Calculated properties

V_O + NH complex near the a-SiO2/a-InGaZnO4 interface, 0.8 Å into the amorphous InGaZnO4 from interface 1 by HSE06 (remark: one site in one model) → net spin moment (charge state +2) 0.00 μB
O vacancy near the interface of SiO2 on both polar faces of 4H-SiC, 0.7 Å into the amorphous SiO2 from interface 2, the C face, (000-1), of 4H-SiC against SiO2, at a site bonded to 1 C + 1 Si by HSE06 (remark: one site in one model) → net spin moment (charge state 0) 0.00 μB, shortest distance across the vacancy, C-Si (charge state 0) 2.03 Å
an O vacancy with added 2 H near the interface of amorphous Al2O3 on amorphous InGaZnO4, 2.4 Å into the amorphous InGaZnO4 from interface 1 by HSE06 (remark: one site in one model; the passivant doesn't stay bonded at the defect) → net spin moment (charge state +4) 0.00 μB